Calculated properties

crystal, case, functional, reaction enthalpy at 298 K [eV]
reaction Pt(CH3)2(cod)(g) + 10 NH3(g) → Pt(s) + 10 HCN(g) + 19 H2(g), "cod: 1,5-cyclooctadiene", CCSD(T) with measured sublimation enthalpies, 17.05